* H interstitial defect in the vicinity of the monoclinic ZrO2(001)/a-SiO2 interface, 0.4 Å inside a-SiO2 from interface 1, coordinated by 1 O (q = +1) or 2 Zr (q = -1): HSE06 (remark: one site in one model; a metastable level; the H stays a proton, with its electrons on the stack's own atoms; this method missed its lab check) E_opt(0→+1) above the valence-band top of monoclinic ZrO2 4.01 eV, lattice relaxation energy following the vertical 0 → +1 transition 1.01 eV, ΔQ (+1/0) 2.5 amu^½ Å